Computed values

Task: estimate the MS1 result for MgLa2CrO6 (R-3).
Answer: reflectivity R(λ = 589 nm) 15.25 %, RI at 589 nm 2.245, extinction coefficient κ (λ = 589 nm) 0.257, RI at 193 nm 2.278 and extinction coefficient κ (λ = 193 nm) 1.251

Q: What does DFT-LDA give for B2 NiTi (Pm-3m) (at 4 GPa)?
A: The reflectivity R(λ = 589 nm) is 35.97 %, the RI at 589 nm is 3.277, the extinction coefficient κ (λ = 589 nm) is 1.475, the RI at 193 nm is 0.948 and the extinction coefficient κ (λ = 193 nm) is 1.826.